Calculated properties

formula  symmetry  theory  calculated VBM–CBM gap [eV]
K2RuO2Cl4  I4/mmm  HSE06  3.2
Co2Ge2Si  P-3m1  MS2  0.0
Ti3ZnAl2  P4/mmm  HSE06  0.0
Mg2Cd4ZnS7  R3m  HSE06  2.6